Formula & Space group & Case & Functional & Calculated band gap E_g [eV] \\
\hline
MgN6Sc5 & C2/m & - & HSE06 & 0.00 \\
CuPtTaZn & F-43m & (110) face, thickness t = 17.4 Å & r²SCAN+D3(BJ)-ATM+SOC & 0.00 \\
Hf2N2Se & P63/mmc & (11-20) surface, 5.4 Å film & HISS & 2.42 \\
La5NiTe2 & Pbam & (010) surface, 6.3 Å film & PBEsol+DMFT & 0.00 \\